Calculated properties

According to r2SCAN+rVV10, the reaction PH2* → PH* + H* (decomposition of an adsorbed fragment; the group's H moves to a surface Si atom that is two bonds from its site, and its P atom bonds to a surface Si atom that is two bonds from its site) at the two atoms of one dimer (Si-PH2 and Si-H) on otherwise clean Si(001)-(2×1) surface (2.36 nm² cell) (remark: a bare dimer is flat rather than buckled in some state) has a ΔE_ZPE of activation of -0.11 eV.
According to r2SCAN on HSE06 geometries, substitutional Cr on the Zn site in zinc oxide (charge +2, spin 1, about C3v symmetry, nucleus: Cr with 4 O at 1.78 to 1.79 Å, part of the defect and with the most spin) (remark: transition-metal guests' couplings missed their lab check; the orbital term is left out, and may be large; in a test radical the isotropic part was over 25% off the all-electron value) has a b(⁵³Cr) (hyperfine convention A∥ = a_iso + 2b) of -1.40 MHz.
At the scalar-relativistic ωB97M-V level, an isolated neutral Li–Zn atom pair (lowest electronic state found, relative to the separate atoms) (remark: not checked against measurements) shows an interaction energy at a separation of 0.7 Å of 72.52 eV, an interaction energy at a separation of 0.8 Å of 44.68 eV, an interaction energy at a separation of 0.9 Å of 28.67 eV, an interaction energy at a separation of 1 Å of 19.25 eV, an interaction energy at a separation of 1.1 Å of 13.45 eV and an interaction energy at a separation of 1.2 Å of 9.677 eV.
At the DFT-LDA level, Sc-doped wurtzite AlN with Sc on 8.33% of cation sites ((0001) film at -1% biaxial strain, one quasi-random Al44Sc4N48 cell, single domain) (remark: not checked against measurements) shows a C11 of 383 GPa, a C12 of 161 GPa, a C13 of 126 GPa, a C33 of 345 GPa and a C44 of 105 GPa.